We ran DFT-HSE06 on Ga<sub>2</sub>Si<sub>2</sub>O<sub>5</sub> (space group Fm-3m, cubic) and found that its calculated min. direct gap is 3.42 eV, its calculated band gap including spin-orbit coupling is 3.42 eV, its density is 2.66 g cm⁻³ and its energy relative to competing phases is 172 meV/atom.
We ran DFT-r2SCAN on TaSbO<sub>4</sub> (space group Cc, monoclinic) and found that its G is 61 GPa and its modulus of elasticity is 152 GPa.
We ran r2SCANh on TlCuMg<sub>24</sub>Cd<sub>6</sub>S<sub>32</sub> (space group P-43m, cubic) and found that its calculated energy gap is 1.3 eV.
We ran DFT-r2SCAN on ordered Ta<sub>0.8</sub>Nb<sub>0.2</sub>Re (space group Pm, monoclinic) and found that its formation energy per atom is -0.2 eV/atom.
When V<sub>2</sub>ZnAl<sub>2</sub>C (space group P6<sub>3</sub>/mmc, hexagonal) is calculated with r2SCAN+rVV10, the volume per atom is 13 Å^3/atom.
We ran r2SCAN+rVV10 on ordered Mg<sub>0.8</sub>Zn<sub>0.2</sub>O (space group C2/m, monoclinic) and found that its bulk elastic modulus is 175 GPa.
We ran DFT-r2SCAN on MnNi<sub>2</sub>ZnN (space group P4/mmm, tetragonal) and found that its density is 7.58 g cm⁻³, its energy relative to competing phases is 91 meV/atom, its E<sub>coh</sub> per atom is 4.01 eV/atom and its DOS at the Fermi level is 0.39 per eV per atom.
When a Ga<sub>4</sub>As<sub>2</sub>S<sub>3</sub>(110) slab (space group Cmc2<sub>1</sub>, orthorhombic) is calculated with r2SCAN+rVV10, the γ<sub>surf</sub> is 0.6 J m-2.